Calculated properties

Ni₄Pd₅ in Immm was studied in DFT-r2SCAN, where its Ni 3d contribution to N(EF) in states per eV per Ni atom equals 1.20 and its Pd 4d contribution to N(EF) in states per eV per Pd atom equals 0.57. Ta₂PdSe₄S₂ in C2/m was studied in r2SCAN+rVV10, where its Pd 4d contribution to N(EF) in states per eV per Pd atom equals 0.066, its Ta 5d contribution to N(EF) in states per eV per Ta atom equals 0.32, its Se 4p contribution to N(EF) in states per eV per Se atom equals 0.068 and its S 3p contribution to N(EF) in states per eV per S atom equals 0.064. Within r2SCAN+U+rVV10, K₂LiCu₂Cl₆ in C2/m is found to have a Cu 3d contribution to N(EF) in states per eV per Cu atom of 1.14 and a Cl 3p contribution to N(EF) in states per eV per Cl atom of 0.28. Within DFT-r2SCAN, Ti₃Nb₃Si₂ in R32 is found to have a Ti 3d contribution to N(EF) in states per eV per Ti atom of 1.30, a Nb 4d contribution to N(EF) in states per eV per Nb atom of 1.28 and a Si 3p contribution to N(EF) in states per eV per Si atom of 0.29. La₅Si₃ in P6₃/mcm was studied in DFT-r2SCAN, where its La 5d contribution to N(EF) in states per eV per La atom equals 0.87, its La 4f contribution to N(EF) in states per eV per La atom equals 0.068 and its Si 3p contribution to N(EF) in states per eV per Si atom equals 0.13. Within DFT-r2SCAN, Fe₃IrSi₄ in R3 is found to have a Fe 3d contribution to N(EF) in states per eV per Fe atom of 0.91, an Ir 5d contribution to N(EF) in states per eV per Ir atom of 0.30 and a Si 3p contribution to N(EF) in states per eV per Si atom of 0.11. Within DFT-r2SCAN, Ba6RhPd3 in P21/c is found to have a Ba 5d contribution to N(EF) in states per eV per Ba atom of 0.64, a Rh 4d contribution to N(EF) in states per eV per Rh atom of 0.15 and a Pd 4d contribution to N(EF) in states per eV per Pd atom of 0.066. Within DFT-r2SCAN, HfZrTiNi₂Pd₂As₄ in Pm is found to have a Hf 5d contribution to N(EF) in states per eV per Hf atom of 0.17, a Zr 4d contribution to N(EF) in states per eV per Zr atom of 0.18, a Ti 3d contribution to N(EF) in states per eV per Ti atom of 0.31, a Ni 3d contribution to N(EF) in states per eV per Ni atom of 0.12, a Pd 4d contribution to N(EF) in states per eV per Pd atom of 0.067 and an As 4s contribution to N(EF) in states per eV per As atom of 0.003. Within DFT-r2SCAN, YScIr in C2/m is found to have an Y 4d contribution to N(EF) in states per eV per Y atom of 1.19, a Sc 3d contribution to N(EF) in states per eV per Sc atom of 0.77 and an Ir 5d contribution to N(EF) in states per eV per Ir atom of 0.22. Within DFT-r2SCAN, MnFe2Co3Sn6 in P2/m is found to have a Mn 3d contribution to N(EF) in states per eV per Mn atom of 0.26, a Fe 3d contribution to N(EF) in states per eV per Fe atom of 0.41, a Co 3d contribution to N(EF) in states per eV per Co atom of 0.68, a Sn 5s contribution to N(EF) in states per eV per Sn atom of 0.031 and a Sn 5p contribution to N(EF) in states per eV per Sn atom of 0.21. YFe₂BC in Cmcm was studied in DFT-r2SCAN, where its Y 4d contribution to N(EF) in states per eV per Y atom equals 0.22, its Fe 3d contribution to N(EF) in states per eV per Fe atom equals 0.41, its B 2p contribution to N(EF) in states per eV per B atom equals 0.18 and its C 2p contribution to N(EF) in states per eV per C atom equals 0.13. Within DFT-r2SCAN, BaAuAl3 in I4mm is found to have a Ba 5d contribution to N(EF) in states per eV per Ba atom of 0.59, an Au 5d contribution to N(EF) in states per eV per Au atom of 0.084 and an Al 3p contribution to N(EF) in states per eV per Al atom of 0.40. Within DFT-r2SCAN, Hf4C3S in P63/mmc is found to have a Hf 5d contribution to N(EF) in states per eV per Hf atom of 0.36, a C 2p contribution to N(EF) in states per eV per C atom of 0.064 and a S 3p contribution to N(EF) in states per eV per S atom of 0.034. Within DFT-r2SCAN, SrAg₂Ga in Pnma is found to have a Sr 4d contribution to N(EF) in states per eV per Sr atom of 0.37, an Ag 4d contribution to N(EF) in states per eV per Ag atom of 0.046, a Ga 4s contribution to N(EF) in states per eV per Ga atom of 0.024 and a Ga 4p contribution to N(EF) in states per eV per Ga atom of 0.58. Ba₆SbSe₂I₃ in C2/m was studied in r2SCAN+rVV10, where its Ba 5d contribution to N(EF) in states per eV per Ba atom equals 0.67, its Sb 5s contribution to N(EF) in states per eV per Sb atom equals 0.001, its Sb 5p contribution to N(EF) in states per eV per Sb atom equals 0.055, its Se 4p contribution to N(EF) in states per eV per Se atom equals 0.027 and its I 5p contribution to N(EF) in states per eV per I atom equals 0.031. Within DFT-r2SCAN, NiPS in P2₁/c is found to have a Ni 3d contribution to N(EF) in states per eV per Ni atom of 0.67, a P 3p contribution to N(EF) in states per eV per P atom of 0.23 and a S 3p contribution to N(EF) in states per eV per S atom of 0.32.